Computed values

## amorphous InGaO_x (In/Ga = 1/1), In atom (bonded to 6 O; to 5 O without the defect; 3.09 Å from the defect) at interstitial H (charge -1; as H on metal; nearest metals Ga at 1.7 Å, In at 1.8 Å, Ga at 2.7 Å, In at 3.1 Å and Ga at 3.3 Å)
DFT-r2SCAN results
remark: not checked against measurements; a learned potential made the glass; usually not the lowest form at this charge; includes a lasting rearrangement of the glass; without the cell's charged background, about 0.2 eV higher per unit of positive charge; with the core hole its sign may differ
ΔE_B(In 1s, initial state) with respect to the pristine-film In average: -0.31 eV
initial-state contribution to the In 1s binding energy shift, referenced to the same atom with no defect present: -0.28 eV